BaSn₂O₅ [P2₁2₁2₁]
functional: r²SCAN
ΔH_f: -2.21 eV per atom

NaGaSe2 [I4/mcm], (110) surface
functional: r²SCAN+rVV10
VBM depth below vacuum: 4.25 eV